formula & space group & system & theory & remark & result & measured \\
\hline
WMoS4 & #187 & carriers: holes & full matrix elements in PBEsol, on HSE06's bands & - & hole mobility from full matrix elements 550 cm²/(V s) & - \\
BeCdGe2As4 & #82 & - & hybrid DFT (HSE06) & - & net magnetic moment 0.0 μB/atom & - \\
aluminum nitride & #216 & temperature: 300, grain: 20 & r²SCAN+rVV10 & - & lattice thermal conductivity in its best direction at 300 K by the Boltzmann equation in r2SCAN 321.34 W/(m K); mean lattice thermal conductivity with one isotope of each element at 300 K by the Boltzmann equation in r2SCAN 321.69 W/(m K); share of the heat-carrying phonons' scattering that is by four-phonon collisions at 300 K by the Boltzmann equation in r2SCAN 2.0 %; free path beyond which half of the heat is carried at 300 K by the Boltzmann equation in r2SCAN 173.4 nm; lattice thermal conductivity along a at 300 K by the Boltzmann equation in r2SCAN 321.34 W/(m K); lattice thermal conductivity along b at 300 K by the Boltzmann equation in r2SCAN 321.34 W/(m K) & AlN (P63mc): thermal conductivity = 285 W/(m K) (300 K) \\
Ca3MgO & #221 & - & DFT (r2SCAN) & - & phonon-limited resistivity at 300 K along the best direction in r2SCAN 16.45 μΩ cm; ratio of the highest to the lowest resistivity by direction in r2SCAN 1.00; phonon-limited resistivity at 77 K by Ziman's formula in r2SCAN 2.44 μΩ cm; rise of the phonon-limited resistivity with temperature at 300 K in r2SCAN 0.366 % per K; Drude lifetime of the electrons at 300 K in r2SCAN 19.7 fs; plasma energy in r2SCAN 3.88 eV & - \\
MgPTe3 & #148 & - & DFT (r2SCAN) & - & density 4.62 g/cm³; energy above competing phases 35 meV/atom; cohesive energy 2.77 eV/atom & - \\
OsTe3 & #58 & (1 0 3) face & r²SCAN+rVV10 & - & work function 4.8 eV & - \\
BaLaSbSe & #123 & - & hybrid DFT (HSE06) & - & calculated band gap 0.3 eV & - \\
AlCrMoO6 & P42nm & temperature: 300 & r²SCAN+U & without scattering by spins & lattice thermal conductivity in its best direction at 300 K by the Boltzmann equation in r2SCAN+U 16.81 W/(m K); mean lattice thermal conductivity with one isotope of each element at 300 K by the Boltzmann equation in r2SCAN+U 17.10 W/(m K); lattice thermal conductivity along a at 300 K by the Boltzmann equation in r2SCAN+U 16.60 W/(m K); lattice thermal conductivity along b at 300 K by the Boltzmann equation in r2SCAN+U 16.60 W/(m K); lattice thermal conductivity along c at 300 K by the Boltzmann equation in r2SCAN+U 16.81 W/(m K) & - \\
ScSbTe3 & #148 & - & r²SCAN+D4 & - & formation energy -0.7 eV/atom & - \\
TlBaAsO4 & Pnma & - & hybrid DFT (HSE06) & - & calculated least direct gap 5.16 eV; calculated band gap with spin-orbit coupling 4.71 eV & - \\
bismuth indate & #33 & - & r²SCANh & - & formation energy -1.5 eV/atom & - \\
MgHg6 & #148 & - & DFT (r2SCAN) & - & density 11.74 g/cm³; cohesive energy 0.68 eV/atom; states at Fermi level 0.31 per eV per atom & - \\
RbBiO3 & #221 & (1 1 0) face & DFT (r2SCAN) & - & work function 6.7 eV & - \\
2H-copper(I) aluminate & - & - & first-order quasi-harmonic phonons in HSE06 (with r²SCAN's k-mesh correction) & - & highest thermal expansion in any direction at 300 K by HSE06 8.1 10⁻⁶/K & - \\
TiOSe & #198 & - & Meep, on r²SCAN+U with the gap of HSE06 & - & wire-grid extinction ratio at 365 nm 39.4 dB; wire-grid transmittance at 365 nm 57 % & - \\
Sc2BiS & #166 & - & DFT (r2SCAN) & - & calculated band gap 0.0 eV & - \\
CaNd3Te4 & #166 & (01-18) face & DFT (r2SCAN) & - & surface energy 0.4 J/m2 & - \\
Ag2HgZn2 & #139 & - & G0W0 from r²SCAN & - & lifetime of electrons at 2 eV by G0W0 18.5 fs; inelastic mean free path of electrons at 2 eV by G0W0 23.5 nm; inelastic mean free path of electrons at 5 eV by G0W0 4.8 nm; lifetime of holes at 2 eV by G0W0 17.3 fs; inelastic mean free path of holes at 2 eV by G0W0 18.4 nm & - \\
Sc4Zr5 & #166 & (01-15) face & DFT (r2SCAN) & - & surface energy 1.6 J/m2 & - \\
CaZnO2 & #156 & - & DFT (r2SCAN) & - & density 4.36 g/cm³; energy above competing phases 101 meV/atom; cohesive energy 4.64 eV/atom & - \\
Al4Si3N8 & #156 & - & r²SCAN, for one domain at 0 K & - & size of the longitudinal piezoelectric coefficient d along c 3.4 pC/N & - \\
tungsten disilicide & #70 & - & DFT (r2SCAN) & - & bulk modulus 236 GPa & WSi2 (I4/mmm): bulk modulus = 222 GPa \\
In5Mo2S4 & #166 & - & DFT (r2SCAN) & - & density 5.98 g/cm³; energy above competing phases 37 meV/atom; cohesive energy 3.70 eV/atom; states at Fermi level 0.31 per eV per atom & - \\
TiV2C3 & #12 & - & isotropic Eliashberg theory in r²SCAN & - & superconducting temperature by isotropic Eliashberg theory in r2SCAN 9.2 K & - \\